Calculated properties

bare Cu(111) versus amorphous Ta2O5 with 4.7 OH per nm², initial uptake of trichloro(cyclopentadienyl)hafnium with no inhibitor, precursor at 10 Pa by transition-state theory on optB88-vdW//r²SCAN+rVV10 (no better than guessing on published processes) (remark: r2SCAN+rVV10 missed its lab check on sticking probabilities; first steps on ideal surfaces, not a film's selectivity; one patch of a glass that a learned potential made; the limits are for a further step that takes 1 s or no time; the slab has a lower form; this approach missed its lab check on selectivity) => lower limit of log10 of the uptake-rate ratio Cu(111)/Ta2O5 at 150 °C -8.9, lower limit of log10 of the uptake-rate ratio Cu(111)/Ta2O5 at 250 °C -10.6, lower limit of log10 of the uptake-rate ratio Cu(111)/Ta2O5 at 350 °C -11.7, upper limit of the common logarithm of the uptake rate on Cu(111) divided by that on Ta2O5, 150 °C 0.0, upper limit of the common logarithm of the uptake rate on Cu(111) divided by that on Ta2O5, 250 °C -0.3, upper limit of the common logarithm of the uptake rate on Cu(111) divided by that on Ta2O5, 350 °C -0.8